DFT results

HfSiO4 [I41/amd], Ti on Hf's site next to a vacancy of O, charge -2, spin 1, about Cs symmetry, nucleus: O with 1 Si at 1.61 Å, 1 Hf at 2.06 Å and 1 Ti at 2.27 Å, 2.27 Å from the atom with the most spin, mean of 2 alike; r2SCAN on HSE06 geometries; ¹⁷O nuclear quadrupole coupling e²Qq/h: -3.07 MHz; net spin within the atom's Voronoi cell: 0.028 electrons
Ru(chd)(CO)3 adsorbed on Ru(10-15) precovered with 5.9 NH per nm², 1.69 nm² cell, chd: 1,3-cyclohexadiene; rev-vdW-DF2 (remark: the layer rearranges into a higher form than its reference, and a lower one may exist; an adsorbed state may be short-lived; the search may have missed a lower arrangement of the layer); shortest Ru_ads–Ru_surf distance: 2.64 angstrom; d_min(C–Ru), adsorbate C to surface Ru: 1.99 angstrom; d_min(O–Ru), adsorbate O to surface Ru: 2.26 angstrom; longest Ru–C bond in the adsorbed species: 2.26 angstrom; longest carbon-carbon bond length in the adsorbate: 1.54 angstrom; longest C–O bond in the adsorbed species: 1.25 angstrom